Within LAK on r2SCAN geometries, a Ga atom (bonded to 4 O; 2.83 Å from the defect) at interstitial H (charge -1; as a hydroxyl; nearest metals In at 2.7 Å, In at 2.8 Å, In at 2.8 Å, Ga at 2.8 Å and Ga at 2.9 Å) in amorphous InGaZnO4 of low density (4.75 g/cm³) (remark: such values missed their lab check; a learned potential made the glass; it may ionize in a larger cell; metals trap two of the electrons, and in HSE06 such forms are almost never as stable as charge +1; includes a lasting rearrangement of the glass; the sign means little, as η is near 1) is found to have a ⁷¹Ga quadrupole coupling constant (C_Q) of 16.7 MHz.